Simulation summary

- IIn, 2D form: vdW-DF-cx ionisation energy 5.0 eV
- As2CaGaLi [P3m1, #156], (11-20) slab, 4.2 Å film: DFT-PBEsol ionisation energy 4.4 eV
- karrooite (MgO5Ti2), (0 1 0) slab, 9.8 Å film: DFT-PBE CBM depth below vacuum 5.1 eV
- beta-Nb2N [P-31m], neutral N vacancy (site 2 of 2), 27-atom cell, Nb-rich: DFT-PBEsol E_form 1.0 eV
- MgZnS2 [P-4m2]: PET-OMat-S (machine-learned potential) alloy formation enthalpy from the F-43m parent compounds ZnS and MgS 12.77 meV per atom
- B2FeNi [Pmn2_1, #31], (1 0 0) slab, 6.1 Å film: DFT-PBE (remark: doubtful) surface energy per unit area 3.0 J/m2
- NTa, (11-20) surface slab, about 7 Å thick, with V for the outermost Ta: DFT (LDA) magnetization M 0.2 Bohr magnetons per atom
- NaAlSSe [R3m], (11-20) surface, 16.2 Å film: DFT-PBE CBM depth below vacuum 2.9 eV